Calculated properties

Compound	Space group	System	Functional	Average nearest-neighbor distance ⟨d_NN⟩ [Å]	Shortest Pt–X distance (X in the first shell) [Å]	Largest Pt–ligand distance in the first coordination shell [Å]
ordered PtGe0.25Si0.75	Pm	+1% biaxial strain in the (001) plane, other dimensions held	DFT-PBE	2.451	2.422	3.067